When Co5Pd4 in I4/mmm is calculated with PET-OMat-S (machine-learned potential), the formation energy is 0.02 eV per atom.
We ran LAK on C2H2Cl4 in P21/c and found that its computed smallest direct gap is 5.838 eV.
When TaCu5 in #189 is calculated with HSE06 hybrid DFT, the density of states within about 0.2 eV of the Fermi level is 0.307 states/eV per atom.
When GeI3 in #148 ((10-10) plane strained biaxially by +3%, remaining dimensions unchanged) is calculated with PBEsol+D3, the energy relative to the unstrained cell is 5.898 meV/atom and the mean in-plane stress, positive in tension is 0.720 GPa.
We ran vdW-DF-cx on Sr2SH2 in #164 and found that its lowest optical phonon at the zone centre (negative if imaginary) is 100.9 cm⁻¹.
We ran rMS-RPBEl on HfNbZr2Ti4As4 in #38 and found that its density of states within about 0.4 eV of the Fermi level is 0.599 states/eV per atom.
We ran r2SCAN meta-GGA on MgRu2CoC in #123 and found that its density is 8.109 g/cm³, its mean distance to the nearest neighbour is 2.105 Å, its lattice constant a is 4.036 Å, its lattice constant c is 3.739 Å and its mean distance from the Ru site to its 2 nearest neighbours is 2.018 Å.
When GeSiC in #119 ((001) plane strained biaxially by +3%, remaining dimensions unchanged) is calculated with HSE06 hybrid DFT, the computed smallest direct gap is 0.664 eV.